DFT results

With PBEsol, we obtain for N on the O site (4-fold site) in MnCo3O4 [C2/m] (substituted fraction x = 1/12) a density of states within about 0.4 eV of the Fermi energy of 0.870 states/eV per atom, a degree of spin polarisation around EF of -47.67 %, a total spin magnetic moment of the cell of 30.84 μ_B and a largest atomic spin magnetic moment of 3.424 μ_B.
Calculations on a neutral C-site vacancy in Ge5C [P3m1] (supercell of 24 atoms) with LDA yield a density of states within about 0.4 eV of the Fermi energy of 0.195 states/eV per atom.
Calculations on Cu2Ga2SeS3 [I4/mmm] with PBEsol yield a density of states within about 0.4 eV of the Fermi energy of 0.374 states/eV per atom.
Calculations on MoVTe4 [P-6m2] with rev-vdW-DF2 yield a density of states within about 0.4 eV of the Fermi energy of 0.364 states/eV per atom, a degree of spin polarisation around EF of -17.75 % and a largest atomic spin magnetic moment of 0.862 μ_B.
With PBEsol, we obtain for a freestanding sheet of HfSn2STe5 a density of states within about 0.4 eV of the Fermi energy of 0.325 states/eV per atom.
With r2SCAN, we obtain for CuAg5GaSn [Amm2] a density of states within about 0.4 eV of the Fermi energy of 0.291 states/eV per atom and an energy relative to the composition-weighted average of Cu6GaSn and Ag6GaSn in their P-6m2 forms of 41.77 meV per atom.
Calculations on Sn3SiGe4 [Fmm2] with AM05 yield a density of states within about 0.4 eV of the Fermi energy of 0.074 states/eV per atom and an energy relative to the composition-weighted average of SnGe and SiGe in their Pmma forms of 21.88 meV per atom.
With PBEsol, we obtain for Ta3Nb2VAsP5 [Cm] a density of states within about 0.4 eV of the Fermi energy of 0.261 states/eV per atom and an energy relative to the composition-weighted average of Ta3Nb3AsP5 and Ta3V3AsP5 in their Cm forms of 1.212 meV per atom.
Calculations on Mg3ScAg4 [Im-3m] with revTPSS (remark: doubtful: the average over energy may be far from the value at the Fermi level itself, and can even change the other way) yield a density of states within about 0.4 eV of the Fermi energy of 0.578 states/eV per atom.
With PBEsol, we obtain for neutral antisite Mg on the Ga sublattice (next to 4 Ga and 4 K) in K2Mg3Ga3 [R3m] (supercell of 32 atoms) a density of states within about 0.4 eV of the Fermi energy of 0.305 states/eV per atom.
Calculations on Si on the In site in AgInS2 [P3m1] (substituted fraction x = 1/9) with PBEsol yield a density of states within about 0.4 eV of the Fermi energy of 0.216 states/eV per atom.
With revPBE, we obtain for a sheet of HfMo2S6 a density of states within about 0.4 eV of the Fermi energy of 0.458 states/eV per atom.
Calculations on TiMoS2Se2 [P-6m2] with MS2 yield a density of states within about 0.4 eV of the Fermi energy of 0.349 states/eV per atom.
Calculations on Hf3Nb5N8 [Pmm2] with PBE yield a density of states within about 0.4 eV of the Fermi energy of 0.306 states/eV per atom.
With r2SCAN, we obtain for D03 Fe3Ni a density of states within about 0.4 eV of the Fermi energy of 0.628 states/eV per atom, a degree of spin polarisation around EF of -57.51 %, a GH of 90.07 GPa, a Young's modulus (Voigt–Reuss–Hill average) of 233.1 GPa, a largest atomic spin magnetic moment of 2.999 μ_B and a polycrystalline Poisson's ratio ν (Hill average) of 0.294.
With LDA, we obtain for a neutral Al-site vacancy (site 1 of 3) in ZnAl6 [R-3m] (supercell of 28 atoms) a density of states within about 0.4 eV of the Fermi energy of 0.393 states/eV per atom.
With r2SCAN+rVV10, we obtain for neutral O in an interstitial position in C15 Laves phase BaPd2 [Fd-3m] (supercell of 24 atoms) a density of states within about 0.4 eV of the Fermi energy of 0.308 states/eV per atom.
Calculations on Pd5NiTe6 [P-3m1] with LDA yield a density of states within about 0.4 eV of the Fermi energy of 0.583 states/eV per atom.
Calculations on Zr3Cu2Au2Pb2 [Amm2] with PBE yield a density of states within about 0.4 eV of the Fermi energy of 0.489 states/eV per atom.
With r2SCAN, we obtain for SrCaAl4Si4 [P2/m] a density of states within about 0.4 eV of the Fermi energy of 0.093 states/eV per atom.
With r2SCAN, we obtain for CuAu-type LiBi a density of states within about 0.4 eV of the Fermi energy of 0.329 states/eV per atom.
With r2SCAN+D3(BJ)-ATM, we obtain for TiMo6 [P-1] a density of states within about 0.4 eV of the Fermi energy of 0.593 states/eV per atom.
With PBEsol, we obtain for SnGeSi [P3m1] a density of states within about 0.4 eV of the Fermi energy of 0.107 states/eV per atom.
Calculations on Nb6AlGa [Pm-3] with LDA yield a density of states within about 0.4 eV of the Fermi energy of 1.265 states/eV per atom.
With LDA, we obtain for MoVS2Te2 [P3m1] a density of states within about 0.4 eV of the Fermi energy of 0.408 states/eV per atom, a degree of spin polarisation around EF of -17.76 % and a largest atomic spin magnetic moment of 0.565 μ_B.
With PBEsol, we obtain for CuZnH3 [Pm-3m] a density of states within about 0.4 eV of the Fermi energy of 0.229 states/eV per atom.
With PBE, we obtain for a neutral Ta-site vacancy in TiNb2TaC4 [P2/m] (supercell of 32 atoms) a density of states within about 0.4 eV of the Fermi energy of 0.293 states/eV per atom.
Calculations on RbFe2Bi2 [I4/mmm] with PBEsol yield a density of states within about 0.4 eV of the Fermi energy of 0.525 states/eV per atom, a degree of spin polarisation around EF of 0.85 % and a largest atomic spin magnetic moment of 2.252 μ_B.
With LDA, we obtain for a neutral Si-site vacancy (site 3 of 5) in W4GeSi7 [Amm2] (supercell of 24 atoms) a density of states within about 0.4 eV of the Fermi energy of 0.339 states/eV per atom.
Calculations on Ni8GeSi3 [Pm] with r2SCAN yield a density of states within about 0.4 eV of the Fermi energy of 0.413 states/eV per atom.
With rSCAN, we obtain for a neutral Ir-on-La antisite in LaIrSi3 [I4mm] (25-atom cell) a density of states within about 0.4 eV of the Fermi energy of 0.294 states/eV per atom.
Calculations on SrNbO3 [R-3m] with LDA yield a density of states within about 0.4 eV of the Fermi energy of 0.231 states/eV per atom.